We ran PBEsol ΔSCF on HSE06 geometries on a C atom (bonded to 4 Si at 1.79 to 1.86 Å; 2.7 Å from the defect's centre; 1.6 Å into the 4H-SiC from the interface at the Si face (0001) of 4H-SiC) at interstitial H (charge 0; spin moment 1 μB; 0.6 Å into the amorphous SiO2 from the interface at the Si face (0001) of 4H-SiC) in a stack of SiO2 on the polar faces of 4H-SiC (remark: atoms' shifts narrowly missed their lab check; one small model of the interface; the mean of any spin-split line) and found that its C 1s BE shift vs. the same atom without the defect is 0.61 eV.

We ran binary-encounter-Bethe (BEB) theory on Hartree-Fock orbitals with an ωB97M-V threshold on gaseous Rh(Me-amd)(cod) (name: (1,5-cyclooctadiene)(N,N'-dimethylacetamidinato)rhodium) (remark: not checked against measurements; Hartree-Fock's electronic state may differ from DFT's) and found that its total ionisation cross section σ_ion for 50 eV electrons is 36.8 Å², its total ionisation cross section σ_ion for 70 eV electrons is 39.2 Å², its total ionisation cross section σ_ion for 100 eV electrons is 38.5 Å², its total ionisation cross section σ_ion for 200 eV electrons is 30.9 Å², its total ionisation cross section σ_ion for 500 eV electrons is 18.3 Å² and its total ionisation cross section σ_ion for 1000 eV electrons is 11.1 Å².

When a free-standing (111) film of 5 cation layers cut from cubic P-43m ZrO2 (with 2 H2O taken up on each face per 45 Å² cell) is calculated with r2SCAN+rVV10 (remark: not checked against measurements; the film left that phase as it relaxed, and what it became depends on the search; sensitive to the arrangement of H), the effective CN in cation plane 1, counted from the surface of higher vacuum energy is 5.9, the effective CN in cation plane 2, counted from the surface of higher vacuum energy is 6.3, the effective CN in cation plane 3, counted from the surface of higher vacuum energy is 6.5, the effective CN in cation plane 4, counted from the surface of higher vacuum energy is 6.5 and the effective CN in cation plane 5, counted from the surface of higher vacuum energy is 6.1.

When aqueous Si-N scission with H3PO4 as the etching species (Si(NH2)3-NHBH2 cluster for SiBN) (microsolvated by 3 extra waters, 1 mol/L etchant, associative route) is calculated with PBE0-D3(BJ)/SMD//B3LYP-D4 (remark: this method missed its lab check), the G(product complex) − G(separated reactants) at 25 °C is -56.1 kJ mol⁻¹.

We ran r2SCAN+rVV10 on CH4/Ge(100)-p(2×2), clean surface with buckled dimers (adsorbed without dissociation, 0.78/nm²) and found that its shortest non-bonded adsorbate C to surface Ge distance is 3.26 angstrom and its maximum adsorption-induced C–H bond length change is 0.002 angstrom.

When Si_2O≡Si dangling bond near the Si(001)/Al2O3 interface (0.6 Å into the Si from interface 1, the upper (001) face of Si against Al2O3, total charge 0, reaction: Si• + HF → Si-F + H) is calculated with r2SCAN+rVV10 (remark: one path at one site in one model; a route with other bond changes is lower; the released atom ends up bonded, not free; not checked against measurements), the forward energy barrier is 1.53 eV and the activation energy for the reverse reaction, E_a,r is 1.76 eV.

We ran r2SCAN+rVV10 on wurtzite Al0.67Sc0.33N doped with 16.7% La on the cation sites ((0001) monodomain film, in-plane biaxial strain +3%, a single quasi-random Al24Sc16La8N48 configuration) (remark: not checked against measurements) and found that its elastic constant C11 is 195 GPa, its elastic constant C12 is 112 GPa, its elastic constant C13 is 109 GPa, its elastic constant C33 is 168 GPa and its elastic constant C44 is 86 GPa.

We ran HSE06 hybrid DFT on wurtzite-type Al0.67Sc0.33N with calcium substituted on 8.33% and silicon on 8.33% of the cation sites (cell and ions relaxed to zero stress, single Al24Sc16Si4Ca4N48 SQS cell) (remark: the same calculation in r2SCAN+rVV10 missed its lab check) and found that its piezoelectric coupling coefficient k_t^2 is 19.8 %.

When a substrate-free layer, 0.64 nm thick, parallel to the (10-10) plane of cobalt (Co) in P63/mmc (6-atomic-layer slab, Co termination on both sides, each cut 0.71 Å above the adjacent layer, 300 K, current ∥ [0001]) is calculated with DFT (PBEsol) (remark: not checked against measurements), the G_ball/W (ΔE_F = -0.2 eV) is 8.38 G₀/nm, the G_ball/W (ΔE_F = -0.1 eV) is 8.04 G₀/nm, the G_ball/W (ΔE_F = +0.1 eV) is 7.55 G₀/nm and the G_ball/W (ΔE_F = +0.2 eV) is 9.48 G₀/nm.

When N on O's site next to a vacancy of O in monoclinic HfO2 in P21/c (charge 0, spin 1/2, on the O site with 4 Hf at a mean 2.20 Å and the O site with 3 Hf at a mean 2.08 Å, about C1 symmetry, nucleus: O with 3 Hf at 2.05 to 2.12 Å, 3.62 Å from the atom with the most spin) is calculated with HSE06 hybrid DFT, the isotropic hyperfine interaction with the oxygen-17 nucleus is -11.0 MHz, the uniaxial hyperfine constant b of the oxygen-17 nucleus (A∥ = a + 2b) is -3.03 MHz, the e²qQ/h for ¹⁷O is 0.79 MHz, the η_Q is 0.61, the net spin within the atom's Voronoi cell is 0.044 electrons and the spin-up minus spin-down s occupation in the atom's PAW sphere is 0.001 electrons.

We ran rev-vdW-DF2//r2SCAN+rVV10 on (cyclopentadienyl)tris(dimethylamido)hafnium adsorbed on a full inhibitor layer of aniline (bound by aniline → C6H6N* + ½ H2; 5.4 per nm²), less one molecule per cell, on Cu (111), bare (cell footprint 1.48 nm²) (remark: not checked against measurements) and found that its adsorption energy of the intact molecule, negative when bound is -0.55 eV.

We ran r2SCAN + a Boltzmann size-effect model on MgNiGe in Pnma ((111) top surface, current along [1-10], single crystal with fully diffuse surfaces) (remark: not checked against measurements; its bulk resistivity comes from a calculation that missed its lab check) and found that its 295 K resistivity of a square nanowire, 5 nm × 5 nm cross-section is 61.2 micro-ohm cm, its 295 K resistivity of a square nanowire, 10 nm × 10 nm cross-section is 44.4 micro-ohm cm and its 295 K resistivity of a square nanowire, 20 nm × 20 nm cross-section is 35.2 micro-ohm cm.

When the Al adatom on fcc Al(210) (ideal cut) is calculated with RPBE (remark: the same calculation in r2SCAN missed its lab check; this ideal face wouldn't be stable in equilibrium), the migration barrier along [001] is 0.51 eV and the hopping barrier across [001] is 0.68 eV.

When bond scission in adsorbed CH3CH2CH2 yielding CH3CHCH2* + H* on the Ni/Si termination of NiSi(010) (Miller indices for b < a < c) is calculated with harmonic transition-state theory on rev-vdW-DF2 (remark: this method missed its lab check on barriers), the log10(k_1/s⁻¹), forward step, T = 200 °C is 1.7, the log10(k_1/s⁻¹), forward step, T = 300 °C is 3.8, the log10(k_1/s⁻¹), forward step, T = 400 °C is 5.2 and the lg(k_rev/s⁻¹) at 300 °C, site-normalised, unit coverages is -0.2.

We ran HSE06 ΔSCF on r2SCAN+rVV10 geometries on a C atom (in a molecule with no bond to the surface; bonded to 3 H and C; one of 2 alike) of intact adsorbed acetylacetone (enol) on amorphous SiO2 with 4.1 OH per nm² (coverage 0.69 per nm²) (remark: not checked against measurements; one small patch, and a learned potential made the glass; the surface is metastable, as it has a lower form) and found that its shift in carbon 1s binding energy from that of carbon bonded to 3 H and one C and lying 1.50 Å from its heavy neighbour in gaseous acetylacetone (Hacac) is -0.27 eV.

We ran r2SCAN+rVV10//rev-vdW-DF2 on the elementary step BF3* + * → BF2* + F* on Ru(0001) (remark: not checked against measurements) and found that its Δ_rE for separately adsorbed species is 0.38 eV.

When the nitrogen-on-oxygen substitutional defect in In2O3 (amorphous) (O site initially coordinated by four In (2.09, 2.14, 2.21, 2.27 Å), Fermi level at the CBM, chemical potentials from ½N2 and ½O2) is calculated with r2SCAN meta-GGA (remark: a learned potential made the glass; not checked against measurements, and a related check on crystals missed; a single hole may be bound too weakly; one site in one model), the formation energy in charge state 0 is 5.10 eV.

We ran LAK on r2SCAN geometries on an O atom (bonded to 2 In and 1 Ga; 3.62 Å from the defect) at an O vacancy (charge +2; the missing O was bonded to 1 In, 1 Ga and 1 Zn; nearest metals In at 2.8 Å, Zn at 2.9 Å, Ga at 3.1 Å, In at 3.3 Å and Ga at 3.5 Å) in amorphous indium gallium zinc oxide with an atomic ratio of In:Ga:Zn = 2:3:1 (remark: such values missed their lab check; a learned potential made the glass; includes a lasting rearrangement of the glass) and found that its electric quadrupole coupling constant C_Q of the O-17 nucleus is 4.71 MHz.

We ran LAK on r2SCAN geometries on a Ga atom (bonded to 4 O; 3.87 Å from the defect) at an O vacancy holding one H (charge -1; as H on metal; the missing O was bonded to 1 In, 1 Ga and 2 Zn; nearest metals Ga at 1.9 Å, In at 2.2 Å, Zn at 2.2 Å, Zn at 2.7 Å and Zn at 3.6 Å) in amorphous InGaZnO4 quenched at 270 K/ps (remark: such values missed their lab check; a learned potential made the glass; it may ionize in a larger cell; metals trap two of the electrons, and in HSE06 such forms are almost never as stable as charge +1) and found that its NQCC C_Q for Ga-71 is 19.9 MHz.

When wurtzite Al0.67Sc0.33N with Zn on 8.33% of the cation sites and Si on 8.33% of the cation sites (stress-free, one quasi-random Al24Sc16Si4Zn4N48 cell) is calculated with r2SCAN+rVV10, the mean Born effective charge of Zn, ⊥ c is 1.84 e, the Z*_33(Zn), mean, with axis 3 along c is 2.00 e, the mean Born effective charge of N, ⊥ c is -2.76 e and the Z*_33(N), mean, with axis 3 along c is -2.93 e.

When the pre-reaction complex for the gas-phase reaction HF + Si(O)(OSiH3)2 → SiF(OH)(OSiH3)2 (singlet; second reactant: a molecular model of a silanone, which is an Si=O; surface modeled: silica) is calculated with ωB97X-D3(BJ), the ΔS with respect to the free reactants at 298 K and 1 bar is -129.4 J/(mol K) and the sum of Hirshfeld atomic charges Σq over the fragment from reactant 1 is -0.11 e.

When MoCl5 adsorbed on a full inhibitor layer of pentanenitrile (bound by BuCN → C5H8N* + ½ H2; 2.6 per nm²), less one molecule per cell, on Mo (110), bare (cell footprint 1.54 nm²) is calculated with rev-vdW-DF2//r2SCAN+rVV10 (remark: not checked against measurements), the adsorption energy of the intact molecule, negative when bound is -5.54 eV.

We ran r2SCAN-D4//PBE0-D3(BJ) on the gas-phase reaction Ta(NEt2)5 → Ta(NHEt)(NEt2)4 + C2H4 (remark: not checked against measurements) and found that its reaction enthalpy at 298 K is 65.8 kJ mol⁻¹.

We ran optB88-vdW//rev-vdW-DF2 on the loss of one H atom from adsorbed HCHO to the Al/Rh-terminated RhAl(110) surface, leaving HCO* and H* (remark: the same calculation in rev-vdW-DF2 missed its lab check) and found that its activation energy from the adsorbed reactant is 0.51 eV and its transition-state energy relative to the gas-phase reactant is -0.73 eV.